DFT results

the reaction AlCl3* → AlCl2* + Cl* on Rh(111)
functional: RPBE//rev-vdW-DF2
forward activation barrier from the adsorbed reactant: 0.15 eV
apparent activation energy relative to the gas-phase reactant: -0.78 eV

gas-phase dissociative ionization e⁻ + SnMe(NMe2) → SnMe + NMe2⁺ + 2 e⁻
functional: ωB97M-V//ωB97X-D3(BJ)
remark: not checked against measurements; a ground state's spin is unsure; the ion is taken intact, though it has a lower isomer
thermochemical threshold Eth(0 K): 11.49 eV

gaseous InMe2(CH2SiMe3), name: dimethyl(trimethylsilylmethyl)indium
functional: ωB97M-V//ωB97X-D3(BJ)
cation relaxation energy (E_relaxed − E_neutral geometry): -0.88 eV

an isolated pair of neutral Sr and Re atoms, lowest electronic state found, head-on collision, by centre-of-mass energy
functional: scalar-relativistic CCSD(T)
remark: not checked against measurements; lacks spin-orbit coupling, which matters here
closest-approach distance at 1 eV: 2.397 Å
closest-approach distance at 3 eV: 1.988 Å
closest-approach distance at 10 eV: 1.704 Å
closest-approach distance at 30 eV: 1.455 Å
closest-approach distance at 100 eV: 1.182 Å

the gas-phase ion-pair formation e⁻ + InCl3(py) → InCl2(py)⁺ + Cl⁻ + e⁻, py: pyridine
functional: PBE0-D3(BJ)//ωB97X-D3(BJ)
remark: not checked against measurements
thermochemical threshold Eth(0 K): 6.89 eV

atomic Nb adsorbed on Si-terminated NbSi2(10-12)
functional: rev-vdW-DF2
remark: the surface itself rearranges
smallest bond length between Nb of the adsorbate and Si of the surface: 2.35 Å
shortest bond between an Nb atom of the adsorbate and an Nb atom of the surface: 2.77 Å

the gas-phase ion-pair formation e⁻ + MoO2Cl(NEtMe) → MoO2(NEtMe)⁺ + Cl⁻ + e⁻
functional: r²SCAN-D4//ωB97X-D3(BJ)
remark: not checked against measurements
thermochemical threshold Eth(0 K): 8.67 eV

non-polar orthorhombic (Pbcn) HfO2 with In on 6.25% of the cation sites and compensating vacancies on 1.56% of the O sites, stress-free, one quasi-random Hf30In2O63 cell
functional: HSE06 on r²SCAN+rVV10 geometries
remark: not checked against measurements
highest occupied electronic level measured from that of the polar Pca2_1 structure, with energies lined up at the anions: -0.35 eV
CBM relative to the polar Pca21 phase's CBM, anion-aligned: -0.62 eV

amorphous InGaZnO4 (cooled at 3 K/ps), H atom (of a hydroxyl; nearest O at 0.969 and 2.49 Å; its O has Ga at 1.87 Å (which has 4 O), Zn at 2.01 Å (4 O)) at interstitial H (charge -1; as a hydroxyl; nearest metals Ga at 2.4 Å, Zn at 2.5 Å, Zn at 2.9 Å, Zn at 2.9 Å and Ga at 3.1 Å)
functional: LAK on r²SCAN geometries
remark: such values missed their lab check, which had only other elements; a learned potential made the glass; metals trap two of the electrons, and in HSE06 such forms are almost never as stable as charge +1
²H quadrupole coupling C_Q (eQV_zz/h): 0.292 MHz
quadrupolar asymmetry parameter ηQ: 0.06

a 4-atom Ru cluster on monolayer WSe2, lowest form found, unreacted with the surface
functional: rev-vdW-DF2
remark: the same calculation in r2SCAN+rVV10 missed its lab check
energy gain per atom on clustering of isolated adatoms (positive if clustering is favourable): 1.44 eV
detachment energy of one atom to an isolated adatom: 2.57 eV
energy per atom relative to the bulk metal: 3.20 eV
mean adsorption energy per atom relative to free atoms (positive = exothermic): 3.96 eV

CH3Cl adsorbate on the clean (111) surface of copper, intact molecule, surface coverage 1.14 nm^-2
functional: RPBE
remark: the same calculation in r2SCAN+rVV10 missed its lab check
binding energy to the surface (negative if bound): -0.02 eV

strained In0.5Al0.5As/In0.5Ga0.5As(001) heterojunction with pseudomorphic In0.5Al0.5As, heterointerface 1
functional: HISS
remark: the alloy is an ordered stand-in; the same calculation in HSE06 missed its lab check
valence band offset (VBM of In0.5Ga0.5As less that of In0.5Al0.5As): 0.24 eV

free-standing (011) slab of polar orthorhombic (Pca21) Hf0.5Zr0.5O2 with 8 cation layers, polar axis c, Hf and Zr in alternate planes, at +3% biaxial strain, with 1 × (OH⁻ added on the positive face and H⁺ added on the negative face) per 40 Å² cell
functional: one-shot HSE06 on r²SCAN+rVV10 orbitals and geometries
remark: not checked against measurements; rough, as the bare film leaves this phase
H2O adsorption energy per pair of charges placed on the faces, relative to the clean slab (negative if exothermic): -0.697 eV

gas-phase TiI4 + AlCl3 ligand-exchange product complex before dissociation into TiClI3 and AlCl2I, multiplicity = 1
functional: ωB97X-D3(BJ)
ΔS(298 K, 1 bar) relative to separated reactants: -158.4 J/(mol K)
Ti–Cl distance for the extra bond between the two reactants: 2.47 Å
Mayer bond order (MBO) of the additional Ti–Cl bond linking the reactants: 0.60
net charge of the first reactant fragment from Hirshfeld population analysis: -0.01 e

reaction Pt(CH3)3(Cp)* → Pt(CH3)2(Cp)* + CH3* on Si-terminated PtSi(011) (axes b < a < c)
functional: harmonic transition-state theory on r²SCAN+rVV10//rev-vdW-DF2
remark: the same calculation in rev-vdW-DF2 missed its lab check on barriers
log10 k_fwd (s⁻¹) at 200 °C: 8.1
log10 k_fwd (s⁻¹) at 300 °C: 8.8
log10 k_fwd (s⁻¹) at 400 °C: 9.4
log10 of the reverse rate coefficient in s⁻¹ per surface site at 300 °C, for unit coverages of the reacting species: -19.4
log10 γ at 300 °C, γ = reaction probability per gas-surface collision: -0.4

aqueous ligand substitution [FeF4(H2O)2]⁻ + F⁻ → [FeF5(H2O)]²⁻ + H2O
functional: LC-ωPBE-D3(BJ)/SMD//B3LYP-D4 with no outer waters
remark: the same calculation in ωB97M-V/SMD missed its lab check; the method's mean absolute error on like measurements is 8.8 log units
common logarithm of the equilibrium binding constant at 25 °C: 8.8